Calculations on AlAs:S (F-43m, N_S = 6.8×10²⁰ cm⁻³, 3.12% of As sites) (periodic dopants in charge state q = 0, undoped lattice parameters from r2SCAN, w/o SOC) with TASK on r2SCAN geometries (remark: the same calculation in HSE06 missed its lab check) yield a computed doped-minus-undoped band gap difference using the host-like band edges of -0.027 eV. Calculations on BP:Si (F-43m, N_Si = 6.7×10²⁰ cm⁻³, 1.56% of P sites) (periodic dopants in charge state q = 0, undoped lattice parameters from r2SCAN, w/o SOC) with DFT-r2SCAN (remark: the same calculation in HSE06 missed its lab check) yield a computed doped-minus-undoped band gap difference using the host-like band edges of -0.071 eV. Calculations on cubic SrTiO$_3$ (Pm-3m) doped with W on 12.5% of the Ti sites (2.1×10²¹ cm⁻³) (periodic dopants in charge state q = 0, undoped lattice parameters from r2SCAN, w/o SOC) with HSE06 on r2SCAN geometries (remark: this method missed its lab check) yield a computed doped-minus-undoped band gap difference using the host-like band edges of -0.136 eV. Calculations on GaAlAs$_2$ (P-4m2) with a substitutional Be concentration of 3.4×10²⁰/cm³ (3.12% of Ga lattice sites) (ordered alloy, periodically repeated neutral dopants, lattice constants fixed at the undoped r2SCAN values, no SOC) with LAK on r2SCAN geometries (remark: the same calculation in HSE06 missed its lab check) yield a computed doped-minus-undoped band gap difference using the host-like band edges of 0.000 eV. Calculations on CdTe:I (F-43m, N_I = 9.0×10²⁰ cm⁻³, 6.25% of Te sites) (ordered neutral dopants, r2SCAN+rVV10 lattice parameters of the pristine host, spin-orbit coupling neglected) with DFT-r2SCAN (remark: the same calculation in HSE06 missed its lab check) yield a computed doped-minus-undoped band gap difference using the host-like band edges of 0.009 eV. With TASK on r2SCAN geometries, we obtain for hydrogen-doped P6₃mc ZnO with 1.39% substitution on the oxygen sublattice (5.9×10²⁰ dopant atoms/cm³) (periodic dopants in charge state q = 0, undoped lattice parameters from r2SCAN, w/o SOC) (remark: the same calculation in HSE06 missed its lab check) a computed doped-minus-undoped band gap difference using the host-like band edges of 0.082 eV. With TASK on r2SCAN geometries, we obtain for AlAs (F-43m) with S on 1.56% of the As sites (3.4×10²⁰ cm⁻³) (periodic array of neutral dopants, at the undoped r2SCAN lattice, no spin-orbit coupling) (remark: the same calculation in HSE06 missed its lab check) a computed doped-minus-undoped band gap difference using the host-like band edges of -0.031 eV. Calculations on hexagonal 2H-WSe$_2$ (P63/mmc) with Se sites 1% occupied by Cl (3.2×10²⁰ dopants/cm³) (ordered uncharged dopants in a bulk layered crystal, r2SCAN+rVV10-optimized lattice of the undoped material, spin-orbit effects ignored) with r2SCAN on r2SCAN+rVV10 geometries (remark: the same calculation in HSE06 missed its lab check) yield a computed doped-minus-undoped band gap difference using the host-like band edges of -0.026 eV. With DFT-r2SCAN, we obtain for β-Ga$_2$O$_3$ (space group C2/m) doped with 6.3×10²⁰ cm⁻³ S substituting for 1.11% of the O (neutral dopant array, 3 Ga nearest neighbours (1 tetrahedral), unrelaxed cell (undoped r2SCAN lattice), SOC off) (remark: the same calculation in HSE06 missed its lab check; other states lie between the host-like edges) a computed doped-minus-undoped band gap difference using the host-like band edges of 0.102 eV. With LAK on r2SCAN geometries, we obtain for Pmc21 MgZnO$_2$ doped with 1.3×10^21 cm^-3 Nb on Zn sites (6.25% substitution) (ordered alloy, periodically repeated neutral dopants, lattice constants fixed at the undoped r2SCAN values, no SOC) (remark: the same calculation in HSE06 missed its lab check) a computed doped-minus-undoped band gap difference using the host-like band edges of 0.045 eV. Calculations on α-Ga2O3 (R-3c) with W on 1.56% of the Ga sites (6.5×10²⁰ cm⁻³) (periodic array of neutral dopants, at the undoped r2SCAN lattice, no spin-orbit coupling) with TASK on r2SCAN geometries (remark: not checked against measurements; other states lie between the host-like edges) yield a computed doped-minus-undoped band gap difference using the host-like band edges of 0.057 eV. With TASK on r2SCAN geometries, we obtain for La-doped InGaZnO$_4$ (R3m, 6.25% of In sites, 7.7×10²⁰ cm⁻³) (host crystal with unmixed Ga and Zn layers at its undoped r2SCAN lattice constants, regularly spaced neutral dopants, without spin-orbit effects) (remark: the same calculation in HSE06 missed its lab check) a computed doped-minus-undoped band gap difference using the host-like band edges of 0.079 eV. With LAK on r2SCAN geometries, we obtain for Si$_3$Ge (P-4m2) with a substitutional As concentration of 1.9×10²⁰/cm³ (0.521% of Si lattice sites) (ordered alloy host, neutral periodic dopants, site surrounded by 2 Si and 2 Ge, undoped r2SCAN lattice kept, Wyckoff site symmetry mm2, no SOC) (remark: the same calculation in HSE06 missed its lab check; another form is close in energy, and other methods may prefer it) a computed doped-minus-undoped band gap difference using the host-like band edges of -0.010 eV. With DFT-r2SCAN, we obtain for AlP (F-43m) with 6.25% of the Al atoms replaced by Be (1.5×10²¹ cm⁻³) (periodic dopants in charge state q = 0, undoped lattice parameters from r2SCAN, w/o SOC) (remark: the same calculation in HSE06 missed its lab check) a computed doped-minus-undoped band gap difference using the host-like band edges of -0.013 eV. With DFT-r2SCAN, we obtain for InSb (F-43m) with Mg on 6.25% of the In sites (9.0×10²⁰ cm⁻³) (periodic array of neutral dopants, at the undoped r2SCAN+rVV10 lattice, no spin-orbit coupling) (remark: the same calculation in HSE06 missed its lab check) a computed doped-minus-undoped band gap difference using the host-like band edges of 0.147 eV. Calculations on cubic BN (F-43m) doped with Se on 3.12% of the N sites (2.7×10²¹ cm⁻³) (periodic dopants in charge state q = 0, undoped lattice parameters from r2SCAN, w/o SOC) with LAK on r2SCAN geometries (remark: the same calculation in HSE06 missed its lab check) yield a computed doped-minus-undoped band gap difference using the host-like band edges of -0.432 eV. With LAK on r2SCAN+rVV10 geometries, we obtain for heavily P-doped γ-InSe (R3m), [P] = 1.1×10²¹ cm⁻³ (6.25% of Se sites) (3D bulk layered phase, charge-neutral ordered dopants, site bonded to 3 In, lower half of its layer along z, undoped r2SCAN+rVV10 cell, 3m dopant site, no spin-orbit) (remark: the same calculation in HSE06 missed its lab check; another form is close in energy, and other methods may prefer it) a computed doped-minus-undoped band gap difference using the host-like band edges of -0.133 eV. With HSE06 on r2SCAN geometries, we obtain for AlSb (F-43m) with 6.25% of the Al atoms replaced by Zn (1.1×10²¹ cm⁻³) (ordered neutral dopants, r2SCAN+rVV10 lattice parameters of the pristine host, spin-orbit coupling neglected) (remark: this method missed its lab check) a computed doped-minus-undoped band gap difference using the host-like band edges of -0.063 eV. With DFT-r2SCAN, we obtain for Si$_3$Ge (P-4m2) with a substitutional Se concentration of 7.5×10²⁰/cm³ (2.08% of Si lattice sites) (ordered alloy host, neutral periodic dopants, site surrounded by 2 Si and 2 Ge, undoped r2SCAN lattice kept, Wyckoff site symmetry mm2, no SOC) (remark: not checked against measurements; another form is close in energy, and other methods may prefer it; its carriers are neither clearly free nor bound) a computed doped-minus-undoped band gap difference using the host-like band edges of 0.047 eV. With LAK on r2SCAN geometries, we obtain for S-doped 4H-SiC (P6₃mc, 1.56% of Si sites substituted, 7.6×10²⁰ cm⁻³) (periodic array of neutral dopants, hexagonal site beside 4 C, at the undoped r2SCAN lattice, site symmetry m, no SOC) (remark: not checked against measurements; another form is close in energy, and other methods may prefer it; other states lie between the host-like edges) a computed doped-minus-undoped band gap difference using the host-like band edges of -0.041 eV. Calculations on Si$_3$Ge (P-4m2) with a substitutional Bi concentration of 3.8×10²⁰/cm³ (1.04% of Si lattice sites) (ordered alloy host, neutral periodic dopants, site surrounded by 2 Si and 2 Ge, undoped r2SCAN lattice kept, Wyckoff site symmetry mm2, no SOC) with DFT-r2SCAN (remark: the same calculation in HSE06 missed its lab check; another form is close in energy, and other methods may prefer it) yield a computed doped-minus-undoped band gap difference using the host-like band edges of -0.011 eV. With DFT-r2SCAN, we obtain for In$_2$O$_3$ in the Ia-3 structure with 1.56% substitution of In by Y (4.8×10²⁰ cm⁻³) (neutral dopant in a periodic supercell, site coordinated by 6 O, undoped r2SCAN lattice parameters, site symmetry 2, without SOC) (remark: the same calculation in HSE06 missed its lab check; another form is close in energy, and other methods may prefer it) a computed doped-minus-undoped band gap difference using the host-like band edges of 0.057 eV. With DFT-r2SCAN, we obtain for rutile GeO$_2$:F (P42/mnm) with F_O on 2.08% of O sites, 1.5×10²¹ cm⁻³ (periodic dopants in charge state q = 0, undoped lattice parameters from r2SCAN, w/o SOC) (remark: the same calculation in HSE06 missed its lab check) a computed doped-minus-undoped band gap difference using the host-like band edges of -0.061 eV. Calculations on Lu-substituted InGaZnO$_4$ (R3m, 11.1% of the Ga sublattice, 1.4×10²¹ cm⁻³) (host crystal with unmixed Ga and Zn layers at its undoped r2SCAN lattice constants, regularly spaced neutral dopants, without spin-orbit effects) with LAK on r2SCAN geometries (remark: the same calculation in HSE06 missed its lab check) yield a computed doped-minus-undoped band gap difference using the host-like band edges of 0.100 eV. Calculations on GaAs (F-43m) with 6.25% of the Ga atoms replaced by Y (1.4×10²¹ cm⁻³) (periodic dopants in charge state q = 0, undoped lattice parameters from r2SCAN, w/o SOC) with HSE06 on r2SCAN geometries (remark: this method missed its lab check) yield a computed doped-minus-undoped band gap difference using the host-like band edges of 0.225 eV. With TASK on r2SCAN+rVV10 geometries, we obtain for hexagonal 2H-WSe$_2$ (P63/mmc) with Se sites 1% occupied by Sb (3.2×10²⁰ dopants/cm³) (ordered uncharged dopants in a bulk layered crystal, r2SCAN+rVV10-optimized lattice of the undoped material, spin-orbit effects ignored) (remark: the same calculation in HSE06 missed its lab check) a computed doped-minus-undoped band gap difference using the host-like band edges of -0.032 eV. Calculations on β-Ga$_2$O$_3$:Se (C2/m) with [Se] = 1.6×10²¹ cm⁻³ (4.17% of the Ga sites) (periodic neutral impurity centers of C$_{1h}$ symmetry, 4 O in the first coordination shell, pristine r2SCAN lattice vectors, non-SOC calculation) with TASK on r2SCAN geometries (remark: not checked against measurements; another form is close in energy, and other methods may prefer it; other states lie between the host-like edges) yield a computed doped-minus-undoped band gap difference using the host-like band edges of 0.244 eV. With LAK on r2SCAN geometries, we obtain for CdTe (F-43m) with As on 1.56% of the Te sites (2.3×10²⁰ cm⁻³) (periodic array of neutral dopants, at the undoped r2SCAN+rVV10 lattice, no spin-orbit coupling) (remark: the same calculation in HSE06 missed its lab check) a computed doped-minus-undoped band gap difference using the host-like band edges of -0.044 eV. Calculations on Zn2SnO4 (P4122) with Zr on 25% of the Sn sites (3.1×10²¹ cm⁻³) (periodic array of neutral dopants, at the undoped r2SCAN lattice, no spin-orbit coupling) with LAK on r2SCAN geometries (remark: the same calculation in HSE06 missed its lab check) yield a computed doped-minus-undoped band gap difference using the host-like band edges of 0.337 eV. Calculations on Si3Ge (P-4m2) with Te on 0.521% of the Si sites (1.9×10²⁰ cm⁻³) (ordered alloy, periodic array of neutral dopants, site beside 2 Si and 2 Ge, at the undoped r2SCAN lattice, site symmetry mm2, no spin-orbit coupling) with LAK on r2SCAN geometries (remark: the same calculation in HSE06 missed its lab check; another form is close in energy, and other methods may prefer it) yield a computed doped-minus-undoped band gap difference using the host-like band edges of -0.024 eV. Calculations on β-Ga$_2$O$_3$:Mn (C2/m) with [Mn] = 3.2×10²¹ cm⁻³ (8.33% of the Ga sites) (periodic neutral impurity centers of C$_{1h}$ symmetry, 6 O in the first coordination shell, pristine r2SCAN lattice vectors, non-SOC calculation) with HSE06 on r2SCAN geometries (remark: not checked against measurements; another form is close in energy, and other methods may prefer it; other states lie between the host-like edges) yield a computed doped-minus-undoped band gap difference using the host-like band edges of 0.211 eV and a computed eigenvalue gap between occupied and empty bands of the doped system on the k-mesh used of 2.413 eV. Calculations on ZnTe (F-43m) with 6.25% of the Te atoms replaced by P (1.1×10²¹ cm⁻³) (ordered neutral dopants, r2SCAN+rVV10 lattice parameters of the pristine host, spin-orbit coupling neglected) with DFT-r2SCAN (remark: the same calculation in HSE06 missed its lab check) yield a computed doped-minus-undoped band gap difference using the host-like band edges of -0.054 eV.